gaseous PEt3 by PBE0-D3(BJ) => dipole moment 1.33 D, HOMO energy -6.24 eV, calculated HOMO-LUMO gap 6.11 eV, zero-point energy 522.0 kJ/mol, standard entropy at 298 K 410 J/(mol K), harmonic wavenumber of the strongest infrared band 3120 cm-1
In2O3 (space group Ia-3) with 6.25% of the In atoms replaced by Hf (1.9×10²¹ cm⁻³), periodic array of neutral dopants, site beside 6 O, at the undoped r2SCAN lattice, site symmetry 2 by r2SCAN (remark: not checked against measurements; another form is close in energy, and other methods may prefer it) => mean nearest-neighbor distance of Hf 2.098 Å, shortest nearest-neighbor distance of Hf 2.049 Å, longest nearest-neighbor distance of Hf 2.174 Å, displacement of Hf from the lattice site 0.00 Å, mean nearest-neighbor distance of the replaced atom in the undoped host 2.189 Å, mean linear lattice strain if the cell were freed 0.199 %
clean TiN(100) slab, Ru atom (bonded to 6 C, and to N of the surface) of intact adsorbed (benzene)(1,3-cyclohexadiene)ruthenium, surface concentration Γ = 0.86 nm⁻² by PBEsol ΔSCF on r²SCAN+rVV10 geometries (remark: not checked against measurements; partly dissociated, with a bond stretched by over 18%; less sure for a transition metal in a compound) => core-level Ru 3d5/2 binding-energy shift (relative to Ru bonded to 10 C in gaseous Ru(C6H6)(chd), after adding the adsorbate-free surface's work function) -2.49 eV
gaseous TaF5(OMe2), name: (dimethyl ether)pentafluorotantalum by r²SCAN-D4//ωB97X-D3(BJ) (remark: not checked against measurements) => vertical ionization energy 11.42 eV, adiabatic ionization energy (the cation is in loosely held pieces) 10.20 eV, adiabatic electron affinity 0.16 eV, anion vertical detachment energy 1.02 eV
ScAl [Pm-3m], interstitial Al, Al-Al dumbbell on Al's site, oriented about ⟨1-10⟩ by PBEsol + dilute-defect thermodynamics (remark: not checked against measurements) => effective (Arrhenius) formation energy at 300 °C (stoichiometric crystal) 3.29 eV, effective (Arrhenius) formation energy at 300 °C (0.2 at.% excess Al) 2.80 eV, effective (Arrhenius) formation energy at 300 °C (0.2 at.% excess Sc) 3.77 eV
InGaZnO4 (amorphous), Zn atom (neighbours O at 1.97, 2.05, 2.05 and 2.09 Å; H at 1.72 Å; nearest metal In at 2.91 Å; 1.72 Å from the defect) at interstitial H (charge -1; as H on metal; nearest metals Zn at 1.7 Å, In at 1.8 Å, Zn at 2.8 Å, In at 2.8 Å and Ga at 2.9 Å) by r2SCAN (remark: not checked against measurements; a learned potential made the glass; usually not the lowest form at this charge; without the cell's charged background, about 0.2 eV higher per unit of positive charge; with the core hole its sign may differ) => initial-state Zn 1s binding-energy shift (relative to its element's mean in the defect-free film) 0.11 eV, initial-state Zn 1s binding-energy shift (relative to the same atom without the defect) -0.01 eV
amorphous SiO2 with 4.1 OH per nm², reaction O-H* + Ru(EtCp)2 → O-Ru(EtCp)* + EtCpH (Ru(EtCp)2 = bis(ethylcyclopentadienyl)ruthenium) at a full inhibitor layer of hexamethyldisilazane (bound by SiMe3(NHSiMe3) + H* → SiC3H9* + SiC3H11N; 2.8 per nm²), 1.45 nm² cell, gas at 10 Pa by transition-state theory on HSE06-D3(BJ)//r²SCAN+rVV10 (remark: not checked against measurements; from a constrained structure, not a true saddle; one patch of a glass that a learned potential made; the slab has a lower form; with estimated vibrations) => log10 of the rate constant of the reaction from the adsorbed state in s⁻¹ (250 °C) -45.0
ferroelectric orthorhombic HfO2, vacant hafnium site, spin state with total moment 0 μB for defect charge -2 and 1 μB for defect charge -3, metastable form of the defect at charge -3 by DD-r²SCAN (remark: a lower electronic state was found; one charge is never the lowest (negative U); one vibration describes it poorly; from an extrapolated curve; such barriers missed their lab check, and real ones can be far lower) => classical capture barrier from the configuration-coordinate curves (electron capture at charge -2) 0.01 eV, Marcus capture barrier (electron capture at charge -2) 0.03 eV, Marcus capture barrier (hole capture at charge -3) 0.16 eV
C dangling bond (backed by three C) near the interface of SiO2 on diamond(111), 0.8 Å into the diamond from interface 2, total charge 0, reaction: C• + H2 → C-H + H by r2SCAN (remark: one path at one site in one model; not checked against measurements) => energy of the initial state relative to the neutral dangling bond alone and H2 in the gas 0.68 eV, energy of the transition state relative to the neutral dangling bond alone and H2 in the gas 0.75 eV, energy of the final state relative to the neutral dangling bond alone and H2 in the gas 0.50 eV, reaction energy from separated reactants to separated products 0.22 eV
O vacancy in a sandwich of monoclinic HfO2(001) between TaC(001) electrodes, distance to the outermost electrode plane 2.1 Å, interface 1, neighbours: 2 Hf, 1 Ta, sheet density 7.5×10¹³ cm⁻² by HSE06 (remark: one site in one model; includes another atom's leaving its site; not checked against measurements) => formation energy at the electrode's Fermi level (against O2 molecules) 4.84 eV, scavenging energy to move this site's O into the electrode (negative if favourable) (between the electrode's inner atoms) 6.32 eV, scavenging energy to move this site's O into the electrode (negative if favourable) (in a vacancy of C that the electrode already has) 2.55 eV, energy to move this site's O to the nearer interface (negative if favourable) 1.22 eV
gas-phase reaction e + TiCl3 → TiCl2 + Cl⁺ + 2e by B2GP-PLYP-D3(BJ)//ωB97X-D3(BJ) (remark: not checked against measurements) => thermochemical threshold energy at 0 K 17.35 eV
Rh [#225], freestanding 3.08-nm-thick (111)-oriented thin film, 14 monolayers, 300 K, transport along [10-1] by r2SCAN (remark: not checked against measurements; magnetic here, unlike the bulk, perhaps spuriously; functionals differ widely on its moments) => ballistic conductance per width (Fermi level shifted by -0.2 eV) 75.9 G₀/nm, ballistic conductance per width (Fermi level shifted by -0.1 eV) 74.1 G₀/nm, ballistic conductance per width (Fermi level shifted by +0.1 eV) 73.4 G₀/nm, ballistic conductance per width (Fermi level shifted by +0.2 eV) 73.2 G₀/nm